Computed values

| Compound | Symmetry | Method | Result |
|---|---|---|---|
| Ra2AcIrO6 | R-3, no. 148 | r²SCAN | magnetisation 0.14 T; spin polarisation at Fermi level -100 % |
| Cs2SrH4 | I4/mmm, no. 139 | r²SCAN+rVV10 | field gradient Vzz (Cs) -2.84 ×10²¹ V/m²; field gradient's asymmetry (Cs) 0.00; quadrupole coupling size (Cs) 0.235 MHz; highest NQR line (Cs) 0.050 MHz; field gradient Vzz (Sr) 0.23 ×10²¹ V/m²; field gradient's asymmetry (Sr) 0.00 |
| Lu2Rh2O7 | Fd-3m | r²SCAN | magnetisation 0.19 T; spin polarisation at Fermi level -100 % |
| Li2Hg2IrO6 | C2/m | r²SCAN shifted to the HSE06 gap | refractive index at 589 nm (at 5° from a) 1.42; refractive index at 589 nm (at 18° from b) 2.35; refractive index at 589 nm (at 37° from c) 2.52 |
| Cs2TlSn2Br7 | I4/mmm, no. 139 | r²SCAN+rVV10 | mean Bader basin volume (Cs) 41.8 Å³; mean Bader basin volume (Tl) 38.8 Å³; mean Bader basin volume (Sn) 21.7 Å³; mean Bader basin volume (Br) 41.6 Å³ |
| Cs3KAu6S5 | P31m | HSE | calculated band gap 3.0 eV |
| C12H7CuF5N | P-1, no. 2 | r²SCAN+rVV10 | electron density of states mass 2.7 m_e; effective density of conduction states at 300 K 1.1e+20 per cm³; distance to the next conduction band 0.17 eV; hole mass 2.5 m_e; hole density of states mass 5.9 m_e; effective density of valence states at 300 K 3.6e+20 per cm³ |
| Cs2Gd4Cu4S9 | C2/m | r²SCAN shifted to the HSE06 gap | calculated onset above band gap 0.89 eV; onset of direct absorption at 10 per μm 2.96 eV; direct absorption at 589 nm 0.21 per μm; efficiency of an ideal solar cell 0.5 μm thick by direct absorption 10.2 % |
| ScZrPt2 | Cmcm, no. 63 | r²SCAN | mean Bader charge (Sc) 1.67 e; mean Bader charge (Zr) 1.82 e; mean Bader charge (Pt) -1.74 e |
| RbCu2SnF8 | P-1, no. 2 | r²SCAN+U | nearest neighbours (Cu–F) 1.95 Å; nearest neighbours (Sn–F) 1.97 Å; nearest neighbours (Rb–F) 2.82 Å |
| Zr3RuRh2Ga3 | P-62m, no. 189 | r²SCAN | energy of formation -0.8 eV/atom |
| Ca2CuO2Br2 | I4/mmm, no. 139 | HSE | sizes of the largest moments within atomic spheres (Cu) 0.67 μB |